Calculated properties

Formula; Space group; Theory; Remark; Result
C4H14O8P2Zn; C2/c, monoclinic; r2SCAN + SOC; -; "valence spin splitting 0.00 meV; valence spin splitting coefficient α 0.00 eV Å; conduction spin splitting 0.00 meV; conduction spin splitting coefficient α 0.00 eV Å"
SrPdAl3; Cmcm, orthorhombic; r²SCAN; -; "field gradient Vzz (Sr) -1.61 ×10²¹ V/m²; field gradient's asymmetry (Sr) 0.32; quadrupole coupling size (Sr) 11.9 MHz; highest NQR line (Sr) 1.96 MHz; field gradient Vzz (Pd) 3.44 ×10²¹ V/m²; field gradient's asymmetry (Pd) 0.27"
CsCuSc2S4; Cmcm, orthorhombic; r²SCAN; -; "mean Bader basin volume (Cs) 30.6 Å³; mean Bader basin volume (Cu) 12.5 Å³; mean Bader basin volume (Sc) 10.8 Å³; mean Bader basin volume (S) 27.6 Å³"
BaCuIn2; Cmcm, orthorhombic; r²SCAN; metallic, and in good metals electrons carry most of the heat; "bulk over shear modulus 1.89; longitudinal sound speed 3.35 km/s; transverse sound speed 1.87 km/s; mean sound speed 2.08 km/s; Debye temperature 206 K; minimum lattice thermal conductivity 0.44 W/(m K)"
C9H13Cl2N3O4PtS; P-1; r2SCAN+rVV10 shifted to the HSE06 gap; -; "refractive index at 589 nm (at 51° from a) 1.72; refractive index at 589 nm (at 39° from a) 1.91; refractive index at 589 nm (at 41° from c) 2.08"
In2Sn5Bi2; C2/m; r2SCAN+rVV10; -; states at Fermi level with spin-orbit coupling 0.47 per eV per atom
TlNpGeSe3; P21/m, monoclinic; r2SCAN+rVV10; -; "electrons per atom (filled shells, Ge 4s) 1.7; band centre from the valence band top (filled shells, Ge 4s) -8.00 eV; electrons per atom (filled shells, Ge 4p) 2.1; electrons per atom (filled shells, Se 4p) 4.4; band centre from the valence band top (filled shells, Se 4p) -3.17 eV"
Zr4N3; C2/m, monoclinic; r²SCAN; -; "mean Bader charge (Zr) 1.43 e; mean Bader charge (N) -1.91 e"
VCuZn2; P4/mmm, tetragonal; r²SCAN; -; "wavelength (dip in reflectance) 720 nm; reflectance (dip in reflectance) 53 %"
Cu2Al3; R-3m, rhombohedral; r²SCAN; -; nearest neighbours (Cu–Al) 2.56 Å
Cu2Te2Se; P-1, triclinic; r²SCAN; -; formation energy -0.01 eV/atom
C14H9CuN6S; Ama2; r2SCAN + SOC; -; "valence spin splitting 3 meV; valence spin splitting coefficient α 0.09 eV Å; conduction spin splitting 0.00 meV"